Simulation summary

formula & symmetry & system & method & remark & result \\
\hline
Zr$_5$AuSn$_3$ & P6$_3$/mcm, no. 193 & - & PBEsol & - & density of states within about 0.4 eV of the Fermi level 0.761 states/eV per atom \\
Cu$_5$CdO$_6$ & Cm, no. 8 & - & PBE & - & density of states within about 0.4 eV of the Fermi level 0.476 states/eV per atom \\
Ge$_2$Au$_2$Te$_5$ & P$\bar{3}$m1, no. 164 & P-3m1 order with 29% unlike pairs & vdW-DF-cx & - & density of states within about 0.4 eV of the Fermi level 0.468 states/eV per atom \\
LaMn4Zn8 & I4/mmm & - & PBEsol & - & density of states within about 0.4 eV of the Fermi level 0.875 states/eV per atom; spin polarisation near the Fermi level -27.56 %; largest spin moment on one atom 2.540 μB \\
Ta$_2$NS & Amm2, no. 38 & +2.4% uniaxial strain along [010] & PBEsol & - & density of states within about 0.4 eV of the Fermi level 0.455 states/eV per atom; energy relative to the unstrained cell 5.200 meV/atom; uniaxial stress, positive in tension 5.121 GPa \\
ordered V$_5$Ge$_{1.5}$Si$_{1.5}$ & P$\bar{6}$2m, no. 189 & - & PBEsol & - & density of states within about 0.4 eV of the Fermi level 0.849 states/eV per atom \\
niobium ditelluride & Pa$\bar{3}$, no. 205 & - & PBE+D3(BJ) & - & density of states within about 0.4 eV of the Fermi level 1.313 states/eV per atom; energy relative to the octahedral (1T) structure 378.8 meV/atom \\
ordered Si$_{3.5}$Ge$_{0.5}$C$_3$ & Imm2, no. 44 & +1.6% uniaxial strain along [001] & PBE & - & density of states within about 0.4 eV of the Fermi level 0.076 states/eV per atom; energy relative to the unstrained cell 2.059 meV/atom; uniaxial stress, positive in tension 3.884 GPa \\
Mo$_3$TaS$_8$ & P$\bar{6}$m2, no. 187 & - & GFN1-xTB (tight binding) & doubtful: it relaxed to a cell whose proportions differ from the given one's by over 8% & density of states within about 0.4 eV of the Fermi level 0.218 states/eV per atom; shear modulus (Hill average) 23.66 GPa; Young's modulus (Hill average) 62.14 GPa; elastic constant C11 149.5 GPa; elastic constant C12 46.33 GPa; elastic constant C13 12.65 GPa \\
WMo$_2$N$_3$ & P$\bar{3}$m1, no. 164 & - & PBEsol & - & density of states within about 0.4 eV of the Fermi level 0.459 states/eV per atom; energy relative to the P-6m2 order -1.967 meV/atom \\
In$_3$B$_3$P$_5$As & P3m1, no. 156 & -1% uniaxial strain along [0001] & PBE & - & density of states within about 0.4 eV of the Fermi level 0.114 states/eV per atom; energy relative to the unstrained cell 1.305 meV/atom; uniaxial stress, positive in tension -2.217 GPa \\
Ni$_3$CdGe$_4$Se$_8$ & Pm, no. 6 & - & PBE & - & density of states within about 0.4 eV of the Fermi level 0.559 states/eV per atom \\